DFT results

Task: estimate the HISS result for a neutral Y antisite on the Pt site in YRhPt2 intermetallic [P4/mmm] (supercell of 32 atoms).
Answer: DOS within ~0.4 eV of E_F 0.532 states/eV per atom

Q: What does rev-vdW-DF2 give for a neutral Sr antisite on the Ca site (site 2 of 2) in SrCa2YSe4 (strontium calcium yttrium selenide) [P2/m] (supercell of 32 atoms)?
A: The DOS within ~0.4 eV of E_F is 0.268 states/eV per atom.

Q: What does r²SCAN give for NiCuAl3 intermetallic [P3m1]?
A: The DOS within ~0.4 eV of E_F is 0.190 states/eV per atom.

Task: estimate the HSE result for a Mg substitutional on vanadium in vanadium aluminium carbide MAX phase (on 1 of 16 sublattice sites).
Answer: DOS within ~0.4 eV of E_F 0.366 states/eV per atom

Task: estimate the r²SCAN result for Nb3Te (niobium telluride) [Pm-3n].
Answer: DOS within ~0.4 eV of E_F 0.480 states/eV per atom

Q: What does r²SCAN give for In2BiSbO4 [P2/m] (remark: doubtful)?
A: The DOS within ~0.4 eV of E_F is 0.157 states/eV per atom.

Task: estimate the r²SCAN+SOC result for Al substituting for Si in AuAg2SiSe4 [I-42m] (1 in 4).
Answer: DOS within ~0.4 eV of E_F 0.494 states/eV per atom

Task: estimate the SOGGA result for a Sn substitutional on Mg (next to 10 Mg and 2 Ni) in Mg5Ni intermetallic [P-62m] (on 1 of 30 sublattice sites).
Answer: DOS within ~0.4 eV of E_F 0.406 states/eV per atom